Calculated properties

formula; symmetry; case; theory; atomic volume [Å³ per atom]
HfZrTiTe6; P3m1; +0.75% biaxial strain in the (0001) plane; PBE+D3(BJ); 27.6
Ni₃Ca₂SrO₆; Cmmm; -; MACE-MPA-0 (machine-learned potential); 12.6
AlNaSSe; R3m; -; r²SCAN; 25.4
InB₂AlN₄; P3m1; -; GGA-PBE; 9.4